According to GGA-PBEsol, NiCu3Al in I4mm (at 2.5 GPa) has a DOS near E_F (about ±0.2 eV) of 0.436 states/eV per atom.
According to GGA-PBEsol, CaSr2O2I2 in C2/m (remark: without LO-TO splitting) has a highest-frequency Γ mode without LO–TO splitting of 468 cm⁻¹.
At the LDA level, Ta2WSiC4 in P3m1 shows a DOS near E_F (about ±0.2 eV) of 0.493 states/eV per atom.
At the PET-MAD-S 1.6 (machine-learned potential) level, LuBaTe2H in P4/mmm shows a shear modulus (VRH average) of 28.57 GPa, a Hill Young's modulus E_H of 69.66 GPa, an elastic constant C11 of 104.5 GPa, an elastic constant C12 of 23.84 GPa, an elastic constant C13 of 9.38 GPa and an elastic constant C33 of 82.84 GPa.
At the r²SCAN level, α-CdP2 (under an applied pressure of 2 GPa) shows a directional harmonic mean hole mass ⟨1/m_h*⟩⁻¹ of 0.550 m₀.
According to OFR2, Zn4Sr3Si2 in C2/m (under an applied pressure of 6 GPa) has a DOS near E_F (about ±0.2 eV) of 0.399 states/eV per atom.
According to GGA-PBEsol, SnAg2MgSe4 in I-42m has an atomic volume of 26.8 Å3/atom.
At the GGA-PBEsol level, LuSF in R-3m shows a calculated bandgap of 2.14 eV.
According to HSE, PdPtCo2 in Pmmm has a DOS near E_F (about ±0.2 eV) of 0.452 states/eV per atom, a spin polarisation in the vicinity of the Fermi level of -49.02 % and a largest local magnetic moment (spin contribution) of 2.358 μB.
According to r2SCAN+rVV10, MoPtSe2Te2 in P-3m1 (on the lattice of HfPtSe2Te2) (remark: doubtful: the average over energy may be far from the value at the Fermi level itself, and can even change the other way) has a DOS near E_F (about ±0.2 eV) of 0.423 states/eV per atom.
According to HSE, Nb2Ru7Co3 in Pm has a calculated bandgap of 0.00 eV.
According to B3LYP, Au2SnBr8 in P-1 has a calculated bandgap of 0.82 eV.